[r²SCAN] wurtzite aluminium nitride (P63mc) (remark: signs depend on the cell's orientation): ions' part of the Pockels coefficient (r33) = 1.62 pm/V, ions' part of the Pockels coefficient (r13) = -0.78 pm/V, ions' part of the Pockels coefficient (r51) = -0.53 pm/V
[r²SCAN] InNb3(PO4)6 (R3) (remark: signs depend on the cell's orientation): ions' part of the Pockels coefficient (r33) = 1.47 pm/V, ions' part of the Pockels coefficient (r11) = 0.79 pm/V, ions' part of the Pockels coefficient (r22) = -0.40 pm/V, ions' part of the Pockels coefficient (r13) = -0.37 pm/V, ions' part of the Pockels coefficient (r41) = -0.14 pm/V, ions' part of the Pockels coefficient (r51) = 0.18 pm/V
[r²SCAN] NaSr3Be3(BO3)3F4 (R3m) (remark: signs depend on the cell's orientation): ions' part of the Pockels coefficient (r22) = -0.25 pm/V, ions' part of the Pockels coefficient (r33) = 0.00 pm/V, ions' part of the Pockels coefficient (r13) = 0.05 pm/V, ions' part of the Pockels coefficient (r51) = 0.03 pm/V
[r²SCAN] Ag2AlSbS4 (P1) (remark: signs depend on the cell's orientation): ions' part of the Pockels coefficient (r52) = -3.58 pm/V, ions' part of the Pockels coefficient (r63) = -2.98 pm/V, ions' part of the Pockels coefficient (r11) = -2.64 pm/V, ions' part of the Pockels coefficient (r62) = -3.84 pm/V, ions' part of the Pockels coefficient (r53) = -4.25 pm/V, ions' part of the Pockels coefficient (r23) = -3.04 pm/V
[r²SCAN] ZnAl10O16 (R3m) (remark: signs depend on the cell's orientation): ions' part of the Pockels coefficient (r33) = 0.16 pm/V, ions' part of the Pockels coefficient (r22) = -0.06 pm/V, ions' part of the Pockels coefficient (r13) = -0.03 pm/V, ions' part of the Pockels coefficient (r51) = 0.01 pm/V
[r²SCAN] Sr2ZnSnO5 (Cmc21) (remark: signs depend on the cell's orientation): ions' part of the Pockels coefficient (r23) = 3.59 pm/V, ions' part of the Pockels coefficient (r33) = 2.26 pm/V, ions' part of the Pockels coefficient (r13) = 1.94 pm/V, ions' part of the Pockels coefficient (r42) = 1.24 pm/V, ions' part of the Pockels coefficient (r51) = -0.15 pm/V
[r2SCAN and r2SCAN+rVV10] CsTmSiS4 (P212121) (remark: signs depend on the cell's orientation): ions' part of the Pockels coefficient (r52) = 0.55 pm/V, ions' part of the Pockels coefficient (r63) = 0.17 pm/V, ions' part of the Pockels coefficient (r41) = 0.05 pm/V
[r²SCAN] La2GeWO8 (I-4) (remark: signs depend on the cell's orientation): ions' part of the Pockels coefficient (r63) = -3.38 pm/V, ions' part of the Pockels coefficient (r41) = -3.06 pm/V, ions' part of the Pockels coefficient (r13) = -1.38 pm/V, ions' part of the Pockels coefficient (r51) = -0.56 pm/V